Compound	Space group	System	Theory	Remark	Result
wurtzite aluminum antimonide	P6$_{3}$mc	-	HSE06+SOC	-	a-axis Seebeck coefficient α$_{a}$ (undoped, T = 900 K) -340 uV/K; intrinsic S$_{cc}$(900 K) -215 uV/K
BaSiTeO6	P312	-	DFT (r2SCAN)	signs depend on the cell's orientation	piezo coefficient d14 -5.4 pC/N; piezo coefficient d22 -2.2 pC/N
MgBeTe$_{2}$	Pmn2$_{1}$	-	DFT (r2SCAN)	signs depend on the cell's orientation	NLO coefficient d32 10.7 pm/V; NLO coefficient d31 -7.93 pm/V; NLO coefficient d33 -0.18 pm/V
dicalcium ruthenate (Ca$_{2}$RuO$_{4}$)	Pbca	-	DFT (r2SCAN)	-	rms displacement u$_{rms}$ of O along [100] at T = 298 K 0.090 Å; rms vibrational amplitude of O in the b direction at 298 K 0.087 Å; 298 K rms displacement ⟨u_c²⟩^(1/2) of oxygen atoms 0.079 Å
KNOF2	Pnma	-	DFT (r2SCAN)	-	vibrational frequency with the highest IR intensity 2028 cm-1; band strength A of the most intense IR absorption 518 km/mol; total integrated IR intensity 1524 km/mol; max. polar LO freq. 2065 cm-1
Na$_{2}$YbGeO$_{4}$	I$\bar{4}$2m	-	DFT (r2SCAN)	-	298 K rms displacement ⟨u_c²⟩^(1/2) of sodium atoms 0.102 Å; u$_{rms}$ of Na perpendicular to c at 298 K 0.115 Å; 298 K rms displacement ⟨u_c²⟩^(1/2) of ytterbium atoms 0.103 Å; u$_{rms}$ of Yb perpendicular to c at 298 K 0.089 Å; 298 K rms displacement ⟨u_c²⟩^(1/2) of germanium atoms 0.083 Å; u$_{rms}$ of Ge perpendicular to c at 298 K 0.077 Å
NASICON-type SrZr$_{4}$(PO$_{4}$)$_{6}$	-	-	DFT (r2SCAN)	-	phonon free energy at 50 K 90 meV atom⁻¹; phonon free energy at 100 K 88 meV atom⁻¹; phonon free energy at 200 K 79 meV atom⁻¹; phonon free energy at 298 K 64 meV atom⁻¹; phonon free energy at 600 K -14 meV atom⁻¹; phonon free energy at 1000 K -169 meV atom⁻¹
orthorhombic lead antimonate	Ima2	-	DFT (r2SCAN)	-	max. polar LO freq. 758 cm-1
BaCuIn$_{2}$Ge	I4mm	-	DFT (r2SCAN)	-	plasma energy ħω_p 4.2 eV; Fermi-surface rms of the electron group velocity 0.75 ×10⁶ m/s; N(E$_{F}$) for both spins 0.30 per eV per atom; electron-phonon interaction constant λ$_{el}$-ph 0.34; transport e-ph coupling strength (λ$_{tr}$) 0.32; median phonon energy weighted by α_tr²F(ω)/ω 12 meV
AgCu$_{2}$NbSe$_{4}$	P$\bar{4}$2m	conduction electrons	r2SCAN+SOC	-	absolute Seebeck coefficient S(T = 600 K) at doping level N = 1e+18 cm⁻³ -638 uV/K; absolute Seebeck coefficient S(T = 600 K) at doping level N = 1e+19 cm⁻³ -441 uV/K; absolute Seebeck coefficient S(T = 600 K) at doping level N = 1e+20 cm⁻³ -255 uV/K; absolute Seebeck coefficient S(T = 600 K) at doping level N = 1e+21 cm⁻³ -110 uV/K
CuAl$_{3}$As$_{2}$Se$_{2}$	P$\bar{4}$m2	-	DFT (r2SCAN)	-	bandgap temperature coefficient dE_g/dT at 300 K -0.36 meV/K; ΔE$_{g}$(ZPR) -66 meV; band-gap renormalisation ΔE$_{g}$ at T = 300 K -116 meV; band gap shift ΔE$_{g}$ at 300 K relative to 0 K -50 meV; average electronic dielectric constant 7.60
ScAu$_{3}$	Pmmn	-	DFT (r2SCAN)	-	critical temperature T$_{c}$ (Coulomb pseudopotential μ* = 0.10) 0.00 K; critical temperature T$_{c}$ (Coulomb pseudopotential μ* = 0.16) 0.00 K